Simulation summary

When a neutral Cr monovacancy in WCrCo₂ [P4/mmm] (32-atom supercell) is calculated with HISS, the density of states within about 0.4 eV of the Fermi level is 0.460 states/eV per atom.

When Pd substituting for Cu in NbRh2Cu [P4/mmm] (1 in 8) is calculated with HISS, the density of states within about 0.4 eV of the Fermi level is 0.153 states/eV per atom.

When a Mo atom occupying a Mn lattice site (next to 7 Al and 5 Mn) in gamma2-Mn₅Al₈ [R3m] (site fraction 1/10) is calculated with PBEsol, the density of states within about 0.4 eV of the Fermi level is 0.682 states/eV per atom, the spin polarisation near the Fermi level is -5.44 %, the net spin moment of the cell is 1.128 μB and the largest spin moment on one atom is 0.783 μB.

When Nb₃Te [Pm3̄n] is calculated with optB88-vdW, the density of states within about 0.4 eV of the Fermi level is 0.532 states/eV per atom.